First-principles data

r²SCAN run on rhombohedral PtAuAl₄ (R3̄m, No. 166) finished: width of the clear window above the lowest plasmon = 0.00 eV, width of the hyperbolic range of photon energy = 0.00 eV, chroma C* = 54, lightness L* = 91, redness a* = -10, yellowness b* = 53
r2SCAN+rVV10 run on tetragonal Y₂SbO₂ (I4/mmm, No. 139) finished: width of the clear window above the lowest plasmon = 0.63 eV, width of the hyperbolic range of photon energy = 1.95 eV, chroma C* = 51, lightness L* = 68, redness a* = 29, yellowness b* = 42
r2SCAN+rVV10 run on rhombohedral Ba₂P (R3̄m, No. 166) finished: width of the clear window above the lowest plasmon = 0.54 eV, width of the hyperbolic range of photon energy = 0.42 eV, chroma C* = 2, lightness L* = 57, redness a* = -2, yellowness b* = -1
r2SCAN+rVV10 run on tetragonal NbTe₄ (P4/mcc, No. 124) finished: width of the clear window above the lowest plasmon = 0.16 eV, width of the hyperbolic range of photon energy = 0.01 eV, chroma C* = 1, lightness L* = 72, redness a* = -1, yellowness b* = -1